Computed values

Crystal & Symmetry & Case & Functional & Remark & Enthalpy of formation [eV atom⁻¹] \\
\hline
monoclinic Li2N8Pd2PtS & No. 12 & - & PET-MAD-S 1.6 (machine-learned potential) & - & 0.78 \\
chalcopyrite As2MgSi & No. 122 & - & DFT-r2SCAN & doubtful: it includes the strain energy of another functional's geometry & -0.42 \\
cubic NbNiSi & No. 216 & - & WC & doubtful: it includes the strain energy of another functional's geometry & -0.40 \\
rhombohedral KLiNbO6Ta & No. 146 & - & SevenNet-0 (machine-learned potential) & - & -2.56 \\
ThGe2 & Cmcm & - & PET-MAD-S 1.6 (machine-learned potential) & - & -0.66 \\
tetragonal GeHf4O16SiSn2 & No. 115 & - & DFT-r2SCAN & - & -2.89 \\
triclinic HfO8TiW2 & No. 1 & - & DFT (LDA) & doubtful: it includes the strain energy of another functional's geometry & -2.83 \\
rhombohedral BiSbTe3 & No. 160 & - & PBE+D3(BJ) & - & -0.17 \\
tetragonal CdLa2Rh2 & No. 127 & - & MACE-MPA-0 (machine-learned potential) & - & -0.68 \\
tetragonal As2CuMn3 & No. 99 & - & DFT-PBEsol & - & -0.14 \\
monoclinic GeNi2Pd4Sn2 & No. 6 & - & MACE-MPA-0 (machine-learned potential) & - & -0.39 \\
tetragonal GeO4Si & No. 109 & - & DFT-PBE & doubtful: it includes the strain energy of another functional's geometry & -2.06 \\
Bi2Te3 & R-3m & sheet, 1 layer & PBE+D3(BJ) & - & -0.13 \\
monoclinic SeTeZn2 & No. 8 & - & PET-OMAD-S (machine-learned potential) & - & -0.52 \\
cubic Ga2LiRu & No. 225 & - & DFT-PBE & - & -0.34 \\
tetragonal Cd2MgSe4Zn & No. 82 & - & DFT-PBEsol & - & -0.75 \\